HSE06 predicts that a (0001) slab of CaRhF6 (R-3, #148) (terminated by Ca over 3 F, from the bulk band edges) has an electron affinity χ of 7.2 eV.

r2SCAN with HSE06 band edges predicts that Zr_Lu in Lu2WO6 (P2_12_12_1, #19) (site 4a at 0.01 0.1 0.47) (remark: further charges may be stable) has an emission linewidth at 300 K for hole capture by the 0 charge state of 0.64 eV.

r²SCAN predicts that S migration by the interstitial mechanism in CdTe (F-43m) (zinc-blende, charge 0) (remark: The final single points moved r2SCAN's barrier by +0.14 eV, so it depends on the k-points, or on which electronic state a run finds) has an Em (3D) of 0.37 eV.

r²SCAN gives the (010) surface of SrBi2Ta2O9 (Aea2) (ending in half a plane of O over Bi, from the bulk band edges) an E_vac − E_VBM of 6.1 eV.

r²SCAN gives a (0 0 1) slab of Ni2RhS4 (Imma, #74) (terminated by Ni over 2 S) a work function of 5.5 eV.

HSE06 gives O_As in BeSiAsP (Cc, #9) (remark: further charges may be stable) a (1+/1−) defect level above the top of the valence band of 1.29 eV and a (1+/1−) defect level below the bottom of the conduction band of 0.42 eV.

r2SCAN+rVV10 with HSE06 band edges gives Sb_Ga in Ga7AlSb8 (F-43m, #216) (site 4a at 0 0 0) (remark: further charges may be stable) a PL FWHM (300 K, electron capture, initial charge +2) of 0.18 eV.

HSE06 predicts that interstitial V in α-V2O5 (Pmmn) (remark: further charges may be stable) has a (5+/4+) defect level above the top of the valence band of 0.23 eV, a (5+/4+) defect level below the bottom of the conduction band of 3.03 eV, a (4+/3+) defect level above the top of the valence band of 0.94 eV, a (4+/3+) defect level below the bottom of the conduction band of 2.32 eV, a (3+/2+) defect level above the top of the valence band of 2.26 eV and a (3+/2+) defect level below the bottom of the conduction band of 1.01 eV.